First-principles data

formula	space group	method	remark	result
Ba$_5$Sb$_2$OS	P4/mmm, no. 123	r2SCAN+rVV10	-	per-atom electron population of the occupied Ba(5p) states 5.9; Ba 5p-band center vs. VBM (occupied states) -13.45 eV; per-atom electron population of the occupied Sb(5s) states 1.8; Sb 5s-band center vs. VBM (occupied states) -7.85 eV; per-atom electron population of the occupied Sb(5p) states 4.9; Sb 5p-band center vs. VBM (occupied states) -1.05 eV
La3SbP2	Immm	r2SCAN+rVV10	-	interband contribution to ε$_2$ at 3 eV 9.5; interband contribution to ε$_2$ at 5 eV 7.2
Y$_3$RhSn$_3$Ge$_2$ (yttrium rhodium tin germanide)	P$\bar{6}$2m, no. 189	DFT-r2SCAN	-	ω$_p$ 3.81 eV; rms electron group velocity at E$_F$ 4.37 ×10⁵ m/s; ρ$_0$ × λ 16.6 ×10⁻¹⁶ Ω m²; lowest plasma frequency ω$_p$ 3.19 eV; maximum plasma frequency 4.09 eV; resistivity × MFP along the best axis 14.5 ×10⁻¹⁶ Ω m²
K$_2$PbCuCl$_6$ (potassium lead copper chloride)	P2$_1$/c, no. 14	r2SCAN+U+rVV10	-	closest Cu–Cl contact distance 2.28 Å; closest Pb–Cl contact distance 2.82 Å; closest K–Cl contact distance 3.10 Å
Na$_4$Ba$_2$SrAs$_4$ (sodium barium strontium arsenide)	Immm, no. 71	r2SCAN+rVV10	-	energy spacing of the two uppermost valence bands 0.08 eV
Ni6RhIr	P-6m2	DFT-r2SCAN	-	formation energy 0.03 eV/atom
CaAu$_2$SnS$_4$ (calcium gold tin sulfide)	I222, no. 23	r2SCAN+rVV10	elastically unstable	elastic tensor component C$_{11}$ 69.2 GPa; elastic tensor component C$_{12}$ 12.1 GPa; elastic tensor component C$_{13}$ 29.1 GPa; elastic tensor component C$_{22}$ 60.1 GPa; elastic tensor component C$_{23}$ 14.3 GPa; elastic tensor component C$_{33}$ 33.1 GPa
Y3Au4Si4	Immm	DFT-r2SCAN	-	density of states at the Fermi level 0.31 per eV per atom
C$_5$H$_{10}$ClN$_3$	P2$_1$2$_1$2$_1$, no. 19	r2SCAN+rVV10	-	E_above_hull 181 meV atom⁻¹; cohesive energy (E$_{coh}$) 4.28 eV/atom; ρ$_{calc}$ 1.42 g/cm^3
Ti-Nb-In compound Ti$_5$NbIn$_4$	P4/mmm, no. 123	DFT-r2SCAN	elastically unstable	elastic tensor component C$_{11}$ 98.4 GPa; elastic tensor component C$_{12}$ 123 GPa; elastic tensor component C$_{13}$ 74.9 GPa; elastic tensor component C$_{33}$ 139 GPa; elastic tensor component C$_{44}$ 72.7 GPa; elastic tensor component C$_{66}$ 85.2 GPa
chalcopyrite ZnGeP2	I-42d	DFT-r2SCAN	-	V$_{zz}$ at the Zn nucleus 0.76 ×10²¹ V/m²; asymmetry parameter η of the Zn EFG tensor 0.00; magnitude of the Zn quadrupole coupling constant 2.25 MHz; highest NQR transition frequency for Zn 0.676 MHz; V$_{zz}$ at the Ge nucleus 0.022 ×10²¹ V/m²; asymmetry parameter η of the Ge EFG tensor 0.00
La$_2$GaGe$_2$ (lanthanum gallium germanide)	C2/m, no. 12	DFT-r2SCAN	-	per-atom electron population of the occupied La(5d) states 2.1; La 5d-band center vs. E$_F$ (occupied states) -2.13 eV; per-atom electron population of the occupied La(4f) states 0.2; La 4f-band center vs. E$_F$ (occupied states) -1.49 eV; per-atom electron population of the occupied Ga(4s) states 1.0; Ga 4s-band center vs. E$_F$ (occupied states) -6.84 eV
C8H10ClN3O2	P-1	r2SCAN+rVV10	-	closest H–N contact distance 1.02 Å; closest C–H contact distance 1.08 Å; closest C–O contact distance 1.23 Å; closest C–N contact distance 1.32 Å; shortest C–C distance 1.38 Å; closest H–Cl contact distance 2.12 Å
Ca3Al2Si2	Immm	DFT-r2SCAN	-	⟨q$_{Bader}$⟩(Ca) 1.36 e; ⟨q$_{Bader}$⟩(Si) -2.47 e
Na3Sr2TaO6	C2/m	r2SCAN shifted to the HSE06 gap	-	refractive index in the long-wavelength limit 1.81; high-frequency dielectric constant 3.28; optical constant n at 589 nm 1.84; long-wavelength refractive-index anisotropy 0.051; birefringence value (Δn) at λ = 589 nm 0.054; Abbe number (ν$_d$) 35
SnLa$_4$Sb$_2$Te	I$\bar{4}$m2, no. 119	r2SCAN+rVV10	-	ρλ product along the least favorable axis 104 ×10⁻¹⁶ Ω m²
YIrSb (yttrium iridium antimonide)	Pnma, no. 62	DFT-r2SCAN	-	σ$_{abs}$/V for a small spherical nanoparticle in water at λ = 400–700 nm 15 μm²/μm³; σ$_{abs}$/V for a small spherical nanoparticle in water at λ = 700–1350 nm 7.7 μm²/μm³
Ti6Pd5Pt	Cmmm	DFT-r2SCAN	-	ω$_p$ 4.70 eV; rms electron group velocity at E$_F$ 4.04 ×10⁵ m/s; ρ$_0$ × λ 9.52 ×10⁻¹⁶ Ω m²; lowest plasma frequency ω$_p$ 4.36 eV; maximum plasma frequency 5.32 eV; resistivity × MFP along the best axis 7.77 ×10⁻¹⁶ Ω m²
Mg-Au compound Mg$_5$Au	Cmmm, no. 65	DFT-r2SCAN	-	hyperbolic bandwidth 0.00 eV; interband ε$_2$ averaged over 800–2500 nm 50
Ba$_3$MgIrO$_6$ (barium magnesium iridium oxide)	R$\bar{3}$c, no. 167	DFT-r2SCAN	-	elastic tensor component C$_{11}$ 183 GPa; elastic tensor component C$_{12}$ 87.7 GPa; elastic tensor component C$_{13}$ 55.1 GPa; elastic tensor component C$_{33}$ 216 GPa; elastic tensor component C$_{44}$ 38.4 GPa; elastic tensor component C$_{14}$ 1.8 GPa
Sc-Ru-In compound Sc$_2$Ru$_3$In	Cmmm, no. 65	DFT-r2SCAN	-	elastic tensor component C$_{44}$ 74.9 GPa; elastic tensor component C$_{55}$ 75.9 GPa; elastic tensor component C$_{66}$ 67.9 GPa
Sc-Zn-In compound ScZnIn	P6$_3$/mmc, no. 194	DFT-r2SCAN	-	density of states at the Fermi level 0.55 per eV per atom
C$_4$H$_3$NO$_3$	P2$_1$/c, no. 14	r2SCAN+rVV10	-	⟨q$_{Bader}$⟩(C) 1.03 e; ⟨q$_{Bader}$⟩(H) 0.28 e; ⟨q$_{Bader}$⟩(O) -1.21 e; ⟨q$_{Bader}$⟩(N) -1.35 e
CoLi$_2$P$_2$O$_7$	C2/c, no. 15	r2SCAN+U	-	average spin moment per Co atom including induced moments 3 Bohr magnetons
Mg-Ni-Sn compound Mg$_2$NiSn$_2$	C2/m, no. 12	DFT-r2SCAN	-	interband ε$_2$ averaged over 800–2500 nm 28
LaCrMoO6	P-31c	r2SCAN+U shifted to the HSE06 gap	-	refractive index in the long-wavelength limit 2.24; high-frequency dielectric constant 5.03; optical constant n at 589 nm 2.37; long-wavelength refractive-index anisotropy 0.103; birefringence value (Δn) at λ = 589 nm 0.139; Abbe number (ν$_d$) 10
La7PN5	Cmcm	DFT-r2SCAN	-	ω$_p$ 2.18 eV; rms electron group velocity at E$_F$ 3.59 ×10⁵ m/s; ρ$_0$ × λ 39.8 ×10⁻¹⁶ Ω m²; lowest plasma frequency ω$_p$ 1.11 eV; maximum plasma frequency 2.83 eV; resistivity × MFP along the best axis 24.7 ×10⁻¹⁶ Ω m²
Y-Au-Sn compound Y$_3$Au$_4$Sn$_4$	Immm, no. 71	DFT-r2SCAN	-	formation energy -0.70 eV/atom
K4La3NpS8	R-3m	DFT-HSE06	-	calculated E$_{gap}$ 2.04 eV
ZrFe4Al8	I4/mmm	DFT-r2SCAN	-	ρλ product along the least favorable axis 22.8 ×10⁻¹⁶ Ω m²; degree of transport spin polarisation 33 %
LiZn$_2$InS$_4$ (lithium zinc indium sulfide)	I$\bar{4}$2m, no. 121	DFT-r2SCAN	-	⟨q$_{Bader}$⟩(Li) 0.88 e; ⟨q$_{Bader}$⟩(Zn) 0.97 e; ⟨q$_{Bader}$⟩(In) 1.35 e; ⟨q$_{Bader}$⟩(S) -1.04 e
Bi$_2$FeGaO$_6$ (bismuth iron gallium oxide)	P2$_1$/c, no. 14	r2SCAN+U	-	average spin moment per Fe atom including induced moments 5 Bohr magnetons